First-principles data

Crystal  Symmetry  Theory  Density of states within about 0.4 eV of the Fermi level [states/eV per atom]
Rh-Al compound Rh8Al  I4/mmm  HSEsol  1.036